Relaxed structures from a DFT study of C on O's site next to Zn on Al's site in Al2O3 (R-3c)

They can include metastable forms, forms that only their symmetry keeps from distorting, and reference structures, such as a clean host or a free molecule. Many lattices were held, and may come from another functional. Learned potentials proposed many of the starting structures, and made any amorphous part.

A supercell with the defect (31 Al, 1 C, 47 O and 1 Zn atoms, charge +2, net moment 1 μB), relaxed in r2SCAN:
80
Lattice="4.7596 8.2438 0 9.5191 0 0 4.7596 -2.7479 -8.6642" pbc="T T T"
Al 14.146 -0.01 -8.582
Al 9.58 0.021 -8.456
Al 16.664 4.119 -8.441
Al 11.875 4.151 -8.397
O 7.933 -0.06 -7.681
O 10.44 -1.404 -7.607
O 12.595 -0.11 -7.604
O 10.258 1.51 -7.58
O 12.886 2.715 -7.594
O 8.095 2.778 -7.608
O 15.022 3.891 -7.573
O 10.241 4.04 -7.564
O 12.647 5.607 -7.631
O 17.385 5.598 -7.594
O 5.475 -1.169 -7.381
O 15.08 1.066 -7.256
Al 7.358 1.401 -6.799
Al 11.9 1.365 -6.74
Al 14.266 5.479 -6.745
Al 9.448 5.439 -6.643
C 5.667 -0.113 -6.438
Al 11.846 -1.397 -6.265
Al 9.567 2.758 -6.258
Al 14.26 2.764 -6.181
Zn 7.245 -1.403 -5.986
O 3.915 -1.567 -5.355
O 8.981 -1.503 -5.368
O 11.179 0.115 -5.419
O 8.564 1.317 -5.412
O 13.318 1.397 -5.391
O 6.433 2.515 -5.411
O 11.168 2.632 -5.405
O 8.757 4.165 -5.396
O 13.531 4.24 -5.412
O 10.869 5.414 -5.37
O 15.747 5.427 -5.444
Al 4.601 -0.05 -4.564
Al 9.563 -0.01 -4.551
Al 7.132 4.116 -4.573
Al 11.885 4.123 -4.553
Al 11.878 1.397 -4.09
Al 9.498 5.462 -4.05
Al 14.3 5.496 -4.075
Al 7.196 1.473 -3.98
O 8.018 -0.008 -3.316
O 5.507 1.234 -3.326
O 10.231 1.256 -3.254
O 5.696 4.104 -3.269
O 12.62 5.392 -3.258
O 10.246 6.997 -3.302
O 3.275 0.023 -3.241
O 7.9 2.903 -3.214
O 12.616 2.866 -3.241
O 10.444 4.117 -3.211
O 7.859 5.382 -3.213
O 15.016 6.991 -3.202
Al 9.557 2.744 -2.439
Al 4.758 2.756 -2.431
Al 7.136 6.886 -2.394
Al 11.898 6.869 -2.428
Al 4.774 0.025 -1.964
Al 9.535 -0.008 -1.905
Al 7.137 4.149 -1.915
Al 11.907 4.114 -1.91
O 6.398 -0.138 -1.101
O 4.083 1.505 -1.138
O 8.757 1.48 -1.113
O 6.239 2.748 -1.104
O 4.06 4.033 -1.115
O 8.814 4.055 -1.054
O 6.427 5.636 -1.06
O 8.576 6.935 -1.125
O 13.341 6.876 -1.101
O 1.627 -0.053 -1.016
O 10.958 2.727 -1.046
O 11.146 5.574 -1.046
Al 4.768 5.515 -0.263
Al 9.454 5.626 -0.335
Al 7.106 1.343 -0.241
Al 2.504 1.398 -0.239

A supercell with the defect (31 Al, 1 C, 47 O and 1 Zn atoms, charge +2, net moment 1 μB), relaxed in HSE06:
80
Lattice="4.7596 8.2438 0 9.5191 0 0 4.7596 -2.7479 -8.6642" pbc="T T T"
Al 14.143 -0.012 -8.586
Al 9.581 0.023 -8.456
Al 16.664 4.12 -8.44
Al 11.874 4.152 -8.396
O 7.934 -0.062 -7.684
O 10.441 -1.404 -7.607
O 12.593 -0.11 -7.605
O 10.257 1.511 -7.579
O 12.887 2.716 -7.593
O 8.095 2.778 -7.609
O 15.021 3.89 -7.574
O 10.24 4.042 -7.564
O 12.648 5.607 -7.633
O 17.384 5.598 -7.594
O 5.469 -1.158 -7.367
O 15.082 1.057 -7.248
Al 7.363 1.399 -6.802
Al 11.901 1.365 -6.741
Al 14.267 5.479 -6.746
Al 9.444 5.438 -6.638
C 5.661 -0.107 -6.445
Al 11.845 -1.398 -6.263
Al 9.569 2.759 -6.258
Al 14.26 2.766 -6.176
Zn 7.246 -1.412 -5.987
O 3.912 -1.57 -5.353
O 8.983 -1.504 -5.366
O 11.18 0.116 -5.419
O 8.563 1.316 -5.413
O 13.317 1.398 -5.391
O 6.433 2.514 -5.412
O 11.167 2.632 -5.404
O 8.755 4.162 -5.396
O 13.529 4.242 -5.412
O 10.865 5.411 -5.367
O 15.746 5.425 -5.444
Al 4.601 -0.051 -4.569
Al 9.564 -0.01 -4.552
Al 7.131 4.115 -4.575
Al 11.884 4.122 -4.552
Al 11.879 1.397 -4.09
Al 14.3 5.497 -4.074
Al 7.195 1.473 -3.979
Al 9.498 5.462 -4.047
O 8.017 -0.007 -3.318
O 5.507 1.234 -3.327
O 10.231 1.255 -3.254
O 5.696 4.104 -3.269
O 12.619 5.392 -3.258
O 10.246 6.997 -3.303
O 3.277 0.022 -3.243
O 7.9 2.902 -3.215
O 12.615 2.867 -3.24
O 10.444 4.116 -3.209
O 7.859 5.38 -3.212
O 15.018 6.991 -3.201
Al 9.557 2.743 -2.443
Al 4.758 2.757 -2.433
Al 7.137 6.886 -2.396
Al 11.899 6.869 -2.429
Al 4.776 0.025 -1.967
Al 9.537 -0.008 -1.904
Al 7.137 4.15 -1.914
Al 11.907 4.115 -1.909
O 6.399 -0.139 -1.102
O 4.086 1.506 -1.141
O 8.756 1.479 -1.113
O 6.239 2.749 -1.103
O 4.06 4.033 -1.116
O 8.815 4.055 -1.053
O 6.427 5.637 -1.059
O 8.576 6.936 -1.126
O 13.341 6.876 -1.102
O 1.628 -0.051 -1.016
O 10.957 2.726 -1.046
O 11.145 5.575 -1.047
Al 4.768 5.515 -0.265
Al 9.453 5.628 -0.337
Al 7.105 1.342 -0.242
Al 2.51 1.398 -0.246

A supercell with the defect (31 Al, 1 C, 47 O and 1 Zn atoms, charge +2, net moment 1 μB), relaxed in PBEsol:
80
Lattice="4.7596 8.2438 0 9.5191 0 0 4.7596 -2.7479 -8.6642" pbc="T T T"
Al 14.142 -0.008 -8.588
Al 9.578 0.02 -8.456
Al 16.664 4.121 -8.437
Al 11.878 4.15 -8.394
O 7.929 -0.06 -7.681
O 10.438 -1.406 -7.609
O 12.592 -0.111 -7.607
O 10.256 1.51 -7.58
O 12.89 2.712 -7.594
O 8.097 2.781 -7.605
O 15.022 3.889 -7.571
O 10.241 4.037 -7.566
O 12.635 5.613 -7.623
O 17.387 5.601 -7.595
O 5.468 -1.169 -7.385
O 15.075 1.058 -7.247
Al 7.358 1.399 -6.795
Al 11.901 1.365 -6.742
Al 14.255 5.481 -6.749
Al 9.454 5.44 -6.648
C 5.664 -0.123 -6.443
Al 11.846 -1.398 -6.267
Al 9.568 2.757 -6.256
Al 14.263 2.764 -6.179
Zn 7.237 -1.36 -5.951
O 3.915 -1.571 -5.354
O 8.978 -1.501 -5.374
O 11.184 0.116 -5.42
O 8.571 1.321 -5.407
O 13.32 1.398 -5.39
O 6.437 2.51 -5.416
O 11.173 2.633 -5.407
O 8.764 4.167 -5.395
O 13.532 4.242 -5.412
O 10.876 5.427 -5.376
O 15.743 5.426 -5.446
Al 4.611 -0.051 -4.573
Al 9.568 -0.01 -4.553
Al 7.133 4.115 -4.577
Al 11.887 4.128 -4.558
Al 11.883 1.397 -4.087
Al 14.301 5.494 -4.074
Al 7.197 1.466 -3.981
Al 9.499 5.464 -4.05
O 8.022 -0.012 -3.316
O 5.507 1.232 -3.328
O 10.233 1.253 -3.254
O 5.698 4.102 -3.271
O 12.622 5.39 -3.258
O 10.248 6.997 -3.301
O 3.279 0.023 -3.241
O 7.901 2.906 -3.219
O 12.616 2.867 -3.24
O 10.449 4.119 -3.215
O 7.857 5.383 -3.215
O 15.016 6.99 -3.205
Al 9.558 2.745 -2.446
Al 4.76 2.754 -2.434
Al 7.135 6.888 -2.395
Al 11.898 6.864 -2.427
Al 4.773 0.025 -1.963
Al 9.533 -0.009 -1.906
Al 7.136 4.15 -1.916
Al 11.91 4.111 -1.908
O 6.398 -0.142 -1.101
O 4.081 1.506 -1.135
O 8.752 1.481 -1.121
O 6.239 2.746 -1.108
O 4.063 4.031 -1.114
O 8.815 4.057 -1.063
O 6.429 5.636 -1.06
O 8.573 6.938 -1.12
O 13.34 6.875 -1.101
O 1.625 -0.055 -1.017
O 10.955 2.727 -1.046
O 11.149 5.572 -1.045
Al 4.77 5.515 -0.264
Al 9.457 5.624 -0.337
Al 7.104 1.342 -0.247
Al 2.497 1.396 -0.233

A supercell with the defect (31 Al, 1 C, 47 O and 1 Zn atoms, charge +2, net moment 1 μB), relaxed in RPBE:
80
Lattice="4.7596 8.2438 0 9.5191 0 0 4.7596 -2.7479 -8.6642" pbc="T T T"
Al 14.142 -0.009 -8.591
Al 9.578 0.02 -8.455
Al 16.663 4.122 -8.437
Al 11.879 4.151 -8.391
O 7.932 -0.056 -7.676
O 10.435 -1.407 -7.611
O 12.594 -0.108 -7.608
O 10.259 1.507 -7.58
O 12.885 2.714 -7.594
O 8.092 2.782 -7.606
O 15.023 3.895 -7.571
O 10.242 4.041 -7.567
O 12.636 5.609 -7.62
O 17.391 5.599 -7.597
O 5.476 -1.172 -7.393
O 15.075 1.072 -7.261
Al 7.356 1.402 -6.797
Al 14.25 5.482 -6.751
Al 11.902 1.365 -6.742
Al 9.457 5.44 -6.649
C 5.659 -0.114 -6.445
Al 11.845 -1.4 -6.268
Al 9.568 2.756 -6.257
Al 14.263 2.767 -6.181
Zn 7.228 -1.331 -5.905
O 3.915 -1.566 -5.356
O 8.989 -1.498 -5.376
O 11.184 0.113 -5.421
O 8.573 1.32 -5.41
O 13.325 1.401 -5.39
O 6.434 2.512 -5.417
O 11.17 2.636 -5.406
O 8.761 4.162 -5.396
O 13.53 4.24 -5.412
O 10.877 5.421 -5.377
O 15.749 5.424 -5.447
Al 4.611 -0.048 -4.572
Al 9.572 -0.008 -4.552
Al 7.133 4.113 -4.578
Al 11.888 4.126 -4.557
Al 11.883 1.397 -4.087
Al 9.498 5.462 -4.05
Al 14.304 5.493 -4.075
Al 7.196 1.466 -3.983
O 8.014 -0.016 -3.326
O 5.508 1.235 -3.33
O 10.235 1.256 -3.254
O 5.694 4.1 -3.272
O 12.625 5.394 -3.26
O 10.253 6.995 -3.308
O 3.275 0.022 -3.24
O 7.903 2.901 -3.22
O 12.618 2.864 -3.239
O 10.446 4.119 -3.213
O 7.859 5.386 -3.215
O 15.019 6.986 -3.203
Al 9.558 2.744 -2.446
Al 4.759 2.752 -2.433
Al 7.137 6.887 -2.393
Al 11.898 6.863 -2.426
Al 4.772 0.026 -1.963
Al 9.536 -0.01 -1.904
Al 7.136 4.15 -1.916
Al 11.909 4.109 -1.907
O 6.396 -0.139 -1.103
O 4.077 1.503 -1.134
O 8.75 1.476 -1.122
O 6.242 2.745 -1.109
O 4.061 4.035 -1.115
O 8.813 4.059 -1.062
O 6.428 5.632 -1.06
O 8.579 6.936 -1.121
O 13.343 6.875 -1.103
O 1.623 -0.051 -1.014
O 10.959 2.726 -1.045
O 11.147 5.567 -1.044
Al 4.77 5.516 -0.264
Al 9.457 5.622 -0.334
Al 7.104 1.342 -0.247
Al 2.495 1.394 -0.221
